Crystal, Symmetry, Case, Method, Remark, Result, expt.
Mg3HgS4, Cmmm, -, PBEsol+D3(BJ), -, volume 17.9 Å³/atom, -
trigonal GaB2NAs2, P3m1, at p = 1.5 GPa, HSE06, -, calculated smallest direct gap 0.907 eV, -
monoclinic SrN3Cl, P2_1/m, -, PBEsol, -, calculated smallest direct gap 4.431 eV, -
tetragonal Mg2PbSiAs4, I-4, -, r²SCAN, -, density 4.623 g/cm³; mean distance to the nearest neighbour 2.469 Å; lattice constant a 6.018 Å; lattice constant c 11.58 Å; mean distance from the Pb site to its 4 nearest neighbours 2.713 Å, -
orthorhombic Ag2Cu2Al7In, Fmm2, -, r²SCAN, -, density of states within about 0.4 eV of the Fermi level 0.260 states/eV per atom; highest zone-centre vibration of the computed cell 312.0 cm⁻¹; energy of mixing from AgCuIn4 and AgCuAl4 in the P4/mmm structure 25.47 meV/atom, -
rhombohedral BaSrPCl, R3m, -, PBEsol, doubtful, mean electronic relative permittivity 5.762; long-wavelength refractive index (mean over directions) 2.400, -
monoclinic MgSn2HgTe4, P2/m, -, PET-OMAD-S (machine-learned potential), -, bulk modulus 48 GPa, -
trigonal HfNb2TaN4, P3m1, with the lattice vectors of HfNb2VN4, PBEsol, -, density of states within about 0.2 eV of the Fermi level 0.183 states/eV per atom, -
BaAuH3, R3m, -, LDA, -, energy of formation -0.46 eV/atom, -
trigonal Mg5HgO6, P-3m1, -, PBEsol, -, mean electron mass 0.48 m_e, -
beta-NbNO, -, biaxially strained by +0.5% in the (010) plane, r²SCAN+D3(BJ), -, lowest optical phonon at the zone centre (negative if imaginary) 152.6 cm⁻¹; mean electronic relative permittivity 9.375; long-wavelength refractive index (mean over directions) 3.062, -
trigonal Ga3Al3Sb5As, P3m1, -, r²SCAN, -, volume 28.0 Å³/atom, -
cubic LiHfPtIn, F-43m, -, r²SCAN, -, volume 16.9 Å³/atom, -
rhombohedral zinc selenide, R3m, -, r²SCAN, -, calculated band gap 1.90 eV, "ZnSe (zincblende, F-43m): band gap = 2.7 eV (298 K)"
BaSr2Ca2O5, C2/m, -, HISS+SOC, -, volume 16.4 Å³/atom, -
orthorhombic molybdenum diphosphide, Cmc2_1, biaxially strained by +1% in the (100) plane, r²SCAN, -, "density of states within about 0.2 eV of the Fermi level 0.155 states/eV per atom; energy relative to the unstrained cell 3.683 meV/atom; mean in-plane stress, positive in tension 3.935 GPa", -